Computed values

- a-HfO2 with a surface OH coverage of 6.7 per nm², reaction O-[C4H12NSi]* + MoO2Cl2 → O-MoO2Cl* + [C4H12NSi]Cl at a full inhibitor layer of bis(dimethylamino)dimethylsilane (bound by SiMe2(NMe2)2 + H* → SiC4H12N* + C2H7N; 1.7 per nm²), less one molecule per cell,, surface cell area 1.19 nm²: rev-vdW-DF2//r2SCAN+rVV10 (remark: not checked against measurements; one patch of a glass that a learned potential made) ΔETS (vs. separated reactants) 0.54 eV, barrier height measured from the adsorbed state 1.79 eV, energy change of reaction from isolated reactants to adsorbed products -0.51 eV, reaction energy to the fully separated products, referenced to the separated reactants 0.31 eV